Simulation summary

| compound | symmetry | system | method | remark | result |
|---|---|---|---|---|---|
| ZrSnS3Se | #31 | two-dimensional structure, thickness of 2 layers | r²SCAN+D3(BJ) | doubtful | conduction band minimum below the vacuum level 6.17 eV |
| Ca-Pd-Pt-Al compound Ca2Pd5PtAl4 | #65 | - | r2SCAN | - | E_form -0.93 eV per atom |
| BaNiSe2O8 | #148 | - | HISS | - | calculated largest spacing between adjacent energy levels near the Fermi level 6.372 eV; calculated HOMO-LUMO energy gap ΔE_HL 6.372 eV; maximum atom-resolved spin moment 1.804 μB |
| SrSbAsO6 | #149 | - | HSEsol | - | calculated E_gap 5.03 eV |
| Ir2Co3Ag | P3m1 | (11-20) surface, 5.3 Å film | HSE06 | - | calculated E_gap 0.00 eV |
| tantalum molybdenum nitride Ta5MoN6 | #157 | H(i)⁰, pure-element reservoirs, 36-atom supercell | PBEsol | - | formation energy 0.92 eV |
| Ti2CoPd | P4/mmm | - | MACE-MPA-0 (machine-learned potential) | without LO-TO splitting | maximum zone-center phonon frequency (no LO-TO splitting) 254 cm-1 |
| Cd2SnPbP3Sb | P1 | - | PET-MAD-S 1.6 (machine-learned potential) | - | G_H 22.31 GPa; VRH-averaged elastic modulus E 58.65 GPa; highest Γ-point phonon frequency of the simulation cell 312.4 cm-1; enthalpy of mixing ΔH_mix from the C2 end members Cd2Sn2P3Sb and Cd2Pb2P3Sb 1.408 meV/atom; ν_VRH 0.314; polycrystalline longitudinal sound velocity 3.832 km/s |
| Ba-Pt-Zn compound BaPtZn | #187 | (11-20) face, film thickness 8.8 Å | r2SCAN | - | vacuum work function 2.75 eV |
| Pd3Au | I4/mmm | neutral Au-on-Pd antisite (site 2 of 2), 32-atom cell, Au-rich | MS-B86bl | doubtful: it includes the strain energy of another functional's geometry | formation energy -0.22 eV |
| magnesium scandium nitride MgSc2N | #194 | - | PET-OMat-S (machine-learned potential) | - | lowest zone-center optical phonon frequency (negative if imaginary) 38.04 cm-1 |
| hafnium cobalt germanide Hf3CoGe2 | #62 | (100) face, film thickness 15.8 Å | r2SCAN | - | E_surf 1.83 J/m^2 |